Calculated properties

We ran DFT-PBEsol on AlCuRhNi (Pmm2) and found that its lattice constant a is 2.667 Å, its lattice constant b is 3.579 Å, its lattice constant c is 5.135 Å, its density is 8.544 g/cm³, its mean distance to the nearest neighbour is 2.529 Å and its mean distance from Ni to its 12 nearest neighbours is 2.584 Å.

When a neutral Cu interstitial in Ge₂BiSb₃Te₈ (Pm) (28-atom cell, chemical potentials of the pure elements) is calculated with DFT-PBEsol, the defect formation energy is 0.51 eV.